Calculated properties

Calculations on L12 Pd3Au with GGA-PBE yield a ΔH_mix from the Fm-3m end members Au and Pd of -50.09 meV per atom.
Calculations on Cu3Au-type PdAu3 with GGA-PBE yield a ΔH_mix from the Fm-3m end members Au and Pd of -72.57 meV per atom.